DFT results

formula & symmetry & case & functional & remark & surface energy [J/m^2] \\
\hline
La2IrAg & R-3m & (11-20) surface, 4.2 Å film & PBEsol & - & 0.95 \\
BaZrN2 & P4/nmm & (100) surface, 10.3 Å film & LDA & doubtful: it includes the strain energy of another functional's geometry & 1.22 \\
PtSiS & Pca21 & (100) surface, 5.8 Å film & PET-OMAD-S (machine-learned potential) & - & 0.72 \\
Hf$_{4}$NbC$_{5}$ & I4/m, #87 & (100) facet, 7.2 Å film & r2SCAN & - & 2.60 \\
Ti$_{4}$Mo$_{3}$ & R$\bar{3}$m, #166 & (0001) facet, 12.8 Å film & SevenNet-l3i5 (machine-learned potential) & - & 2.53 \\
Ta$_{3}$Nb$_{4}$Rh & P4/mmm, #123 & (110) facet, 11.5 Å film & HISS & doubtful: it includes the strain energy of another functional's geometry & 2.62 \\
Sc$_{4}$GaC$_{2}$Sb & P$\bar{6}$m2, #187 & (11$\bar{2}$0) facet, 6.6 Å film & LDA & doubtful: it includes the strain energy of another functional's geometry & 1.48 \\
Ba$_{2}$MgBi$_{2}$ & Cmc2$_{1}$, #36 & (110) facet, 4.8 Å film & HSE06 & - & 0.49 \\
TaMo3 & C2/m & (100) surface, 7.9 Å film & r2SCAN & - & 3.57 \\
TaAlB & Cmcm, #63 & (100) facet, 4.9 Å film & r2SCAN & - & 2.93 \\
YNbSn & P4/nmm, #129 & (100) facet, 6.2 Å film & r2SCAN & - & 1.57 \\
MgPd$_{6}$Zn$_{5}$ & Cmmm, #65 & (010) facet, 12.3 Å film & r2SCAN & - & 1.51 \\
La$_{4}$SnSe$_{3}$ & I4/mmm, #139 & (100) facet, 12.3 Å film & HISS & doubtful: it includes the strain energy of another functional's geometry & 0.52 \\
Y5PtAu4 & P4/mmm & (110) surface, 10.0 Å film & HSE06 & doubtful: it includes the strain energy of another functional's geometry & 1.05 \\
Ti$_{5}$Co$_{4}$Cu & P4/mmm, #123 & (110) facet, 6.2 Å film & r2SCAN & doubtful & 2.16 \\
YScSi & I4/mmm, #139 & (100) facet, 8.3 Å film & r2SCAN & - & 1.39 \\
Sc2NiGa & P4/mmm & (110) surface, 6.8 Å film & r2SCAN-L & doubtful: it includes the strain energy of another functional's geometry & 1.31 \\
In4AlP3Sb2 & I-4m2 & (100) surface, 6.4 Å film & BEEF-vdW & doubtful: it includes the strain energy of another functional's geometry & 0.59 \\
InAl3P4 & Cm & (010) surface, 7.9 Å film & mBEEF & doubtful: it includes the strain energy of another functional's geometry & 0.77 \\
SrAuBi & F$\bar{4}$3m, #216 & (110) facet, 5.0 Å film & r2SCAN & - & 0.58 \\
Ca$_{5}$Pd$_{2}$ & C2/c, #15 & (001) facet, 7.6 Å film & PET-OMAD-S (machine-learned potential) & - & 0.69 \\
L10 VRh & - & (110) facet, 21.0 Å film & r2SCAN & - & 2.76 \\
IrNi$_{5}$Zn$_{4}$ & P4/mmm, #123 & (101) facet, 5.2 Å film & MACE-MPA-0 (machine-learned potential) & doubtful: the cells may differ in a second way, such as a distortion that only some of them made, so their differences needn't come from the stated change & 1.79 \\
CdSnO2 & P21/m & (001) surface, 15.3 Å film & r2SCAN & - & 0.67 \\
Fe$_{3}$B$_{2}$ & P4/mbm, #127 & (101) facet, 5.0 Å film & PBEsol & - & 3.21 \\
Ba$_{5}$SSe$_{4}$ & Immm, #71 & (100) facet, 4.6 Å film & GAM & doubtful: it includes the strain energy of another functional's geometry & 0.43 \\
TiTaMoAl & P4mm, #99 & (110) facet, 9.2 Å film & PET-MAD-S 1.6 (machine-learned potential) & - & 2.40 \\
GaVO$_{4}$ & Cmcm, #63 & (110) facet, 4.6 Å film & SOGGA & doubtful: it includes the strain energy of another functional's geometry & 0.64 \\
Sc$_{4}$Rh$_{2}$CuZn & R$\bar{3}$m, #166 & (10$\bar{1}$0) facet, 6.6 Å film & r2SCAN+rVV10 & doubtful: it includes the strain energy of another functional's geometry & 1.81 \\
V$_{3}$Mo$_{2}$Ru & P4/mmm, #123 & (110) facet, 8.5 Å film & r2SCAN+SOC & - & 2.92 \\
Ca$_{4}$N$_{2}$ClI & R$\bar{3}$m, #166 & (11$\bar{2}$0) facet, 3.7 Å film & PET-OMAD-S (machine-learned potential) & - & 0.57 \\
YZr5In6 & Immm & (001) surface, 6.7 Å film & r2SCAN & - & 1.43 \\